First-principles data

Compound	Functional	Remark	Result
Ni50Ta12B38 glass	DFT (r2SCAN)	a learned potential made the glass	gravimetric density 9.541 g/cc; mean coordination number 11.3; bond length averaged over all bonds 2.361 Å; formation energy per atom -0.220 eV per atom
amorphous Ge50S45Se5	DFT (r2SCAN)	a learned potential made the glass	static dielectric constant 17.8
amorphous Si62B26Li12 oxide	r2SCAN+rVV10	a learned potential made the glass	gravimetric density 2.273 g/cc; tensile modulus 59.2 GPa; average cation CN 3.74; bond length averaged over all bonds 1.617 Å; formation energy per atom -2.82 eV per atom
amorphous Si90K10 oxide	DFT (r2SCAN)	a learned potential made the glass	static dielectric constant 4.58
Si7C37O6H50 glass (1.902 g/cm3)	r2SCAN with HSE06's shift	a learned potential made the glass; this method failed a lab check: refractive index	refractive index at 633 nm 1.853
(TiO2)0.765(Bi2O3)0.148(Ta2O5)0.086 glass	r2SCAN+rVV10	a learned potential made the glass	gravimetric density 5.895 g/cc; tensile modulus 92.6 GPa; average cation CN 5.73; bond length averaged over all bonds 2.046 Å; formation energy per atom -2.86 eV per atom
Ge15Sb51Se34 glass	r2SCAN+rVV10	a learned potential made the glass	gravimetric density 5.507 g/cc; tensile modulus 27.6 GPa; mean coordination number 2.90; bond length averaged over all bonds 2.701 Å; formation energy per atom -0.0245 eV per atom
(SiO2)0.718(Al2O3)0.282 glass	r2SCAN with HSE06's shift	a learned potential made the glass	calculated Tauc band gap 6.46 eV; refractive index at 633 nm 1.535
amorphous C51B32N17 at 2.751 g/cm³	r2SCAN+rVV10	a learned potential made the glass	tensile modulus 415 GPa; mean coordination number 3.56; bond length averaged over all bonds 1.535 Å; formation energy per atom 0.0733 eV per atom; P 5.9 GPa
Ge24As18Te13.9Se44.1 glass	r2SCAN+D3	a learned potential made the glass	calculated bandgap energy with band tails omitted 1.39 eV
amorphous Si50B30K20 oxide	DFT (r2SCAN)	a learned potential made the glass	static dielectric constant 4.93
amorphous ZrO2–Bi2O3–TiO2 (57.8 mol% ZrO2, 15.6 mol% Bi2O3, 26.6 mol% TiO2)	r2SCAN with HSE06's shift	a learned potential made the glass	calculated Tauc band gap 3.87 eV; refractive index at 633 nm 2.313
amorphous Ge5Si5Te70S20	r2SCAN+rVV10	a learned potential made the glass	gravimetric density 4.871 g/cc; tensile modulus 18.3 GPa; mean coordination number 2.32; bond length averaged over all bonds 2.607 Å; formation energy per atom -0.0392 eV per atom
amorphous Si54La20Ti20Sr6 oxide	r2SCAN+rVV10	a learned potential made the glass	gravimetric density 3.733 g/cc; tensile modulus 81.4 GPa; average cation CN 5.16; bond length averaged over all bonds 2.037 Å; formation energy per atom -3.24 eV per atom
(Ga2O3)0.431(GeO2)0.462(Al2O3)0.108 glass	r2SCAN with HSE06's shift	a learned potential made the glass	refractive index at 633 nm 1.826
(ZnO)0.446(GeO2)0.311(WO3)0.207(In2O3)0.036 glass	r2SCAN with HSE06's shift	a learned potential made the glass	calculated Tauc band gap 4.10 eV; refractive index at 633 nm 1.918
Al0.54Si0.3Y0.16O1.2N0.3 glass	r2SCAN with HSE06's shift	a learned potential made the glass	calculated Tauc band gap 4.97 eV; refractive index at 633 nm 1.771
Ge40Sb15S45 glass	r2SCAN+D3	a learned potential made the glass	formation energy per atom -0.132 eV per atom
amorphous Ge20As7S39Te34	r2SCAN with HSE06's shift	a learned potential made the glass; this method failed a lab check: Tauc gap, between like materials	calculated Tauc band gap 1.11 eV
amorphous Si61Al39 oxynitride with 20% N	r2SCAN+rVV10	a learned potential made the glass	gravimetric density 2.693 g/cc; tensile modulus 126 GPa; average cation CN 4.10; bond length averaged over all bonds 1.719 Å; formation energy per atom -2.59 eV per atom
Co40Fe34Ta6B20 glass	DFT (r2SCAN)	a learned potential made the glass	gravimetric density 8.785 g/cc; mean coordination number 12.3; bond length averaged over all bonds 2.466 Å; formation energy per atom -0.00941 eV per atom
Ge36Se64 glass	r2SCAN+rVV10	a learned potential made the glass	gravimetric density 4.201 g/cc; tensile modulus 17.4 GPa; mean coordination number 2.71; bond length averaged over all bonds 2.386 Å; formation energy per atom -0.198 eV per atom
(TiO2)0.4(Nb2O5)0.173(Ta2O5)0.16(HfO2)0.267 glass	DFT (r2SCAN)	a learned potential made the glass	static dielectric constant 22.5
(Nb2O5)0.37(Al2O3)0.35(La2O3)0.28 glass	r2SCAN with HSE06's shift	a learned potential made the glass	calculated Tauc band gap 4.65 eV; refractive index at 633 nm 2.004
Ge15Si15Te57Se13 glass	r2SCAN with HSE06's shift	a learned potential made the glass; this method failed a lab check: Tauc gap, between like materials	calculated Tauc band gap 0.909 eV
(TiO2)0.947(Al2O3)0.053 glass	r2SCAN with HSE06's shift	a learned potential made the glass	calculated Tauc band gap 4.07 eV; refractive index at 633 nm 2.344
(SiO2)0.61(Al2O3)0.22(CaO)0.171 glass	DFT (r2SCAN)	a learned potential made the glass	static dielectric constant 6.55
amorphous Ge45As6Se49	r2SCAN with HSE06's shift	a learned potential made the glass	refractive index at 1550 nm 3.412
amorphous Ga51Ge29W20 oxide	r2SCAN with HSE06's shift	a learned potential made the glass	calculated Tauc band gap 4.34 eV; refractive index at 633 nm 1.813
Ge17Te23Se40S20 glass	r2SCAN+rVV10	a learned potential made the glass	gravimetric density 4.217 g/cc; tensile modulus 15.2 GPa; mean coordination number 2.38; bond length averaged over all bonds 2.414 Å; formation energy per atom -0.0769 eV per atom
HfO1.854N0.098 glass	r2SCAN with HSE06's shift	a learned potential made the glass	calculated Tauc band gap 4.73 eV; refractive index at 633 nm 2.141
Si0.91Mg0.09O0.424N0.99 glass	r2SCAN+rVV10	a learned potential made the glass	gravimetric density 2.968 g/cc; tensile modulus 198 GPa; average cation CN 4.12; bond length averaged over all bonds 1.766 Å; formation energy per atom -1.56 eV per atom